DFT results

At the r2SCAN meta-GGA level, intermetallic Mg8Ni in I4/mmm shows an elastic constant (C11) of 48.9 GPa, an elastic constant (C12) of 36.1 GPa, an elastic constant (C13) of 44.6 GPa, an elastic constant (C33) of 54.4 GPa, an elastic constant (C44) of 52.2 GPa and an elastic constant (C66) of 45.2 GPa.
According to r2SCAN meta-GGA, intermetallic ScNi4Pt in F-43m has a field gradient Vzz (Sc) of 0.00 ×10²¹ V/m², a field gradient Vzz (Ni) of 1.39 ×10²¹ V/m², a field gradient's asymmetry (Ni) of 0.00, a quadrupole coupling size (Ni) of 5.44 MHz, a highest NQR line (Ni) of 2.72 MHz and a field gradient Vzz (Pt) of 0.00 ×10²¹ V/m².
At the r2SCAN meta-GGA level, intermetallic ScMg8Pt6 in R-3 shows a shear modulus of 40.9 GPa, a Young's modulus of 107 GPa, a Poisson ratio of 0.31, a density of 8.38 g/cm³, a hydrostatic bulk modulus of 96.3 GPa and a universal anisotropy index of 0.04.
At the r2SCAN meta-GGA level, intermetallic Ba3Ga2Sn4 in C2/m shows a volume of 33.2 Å³ per atom.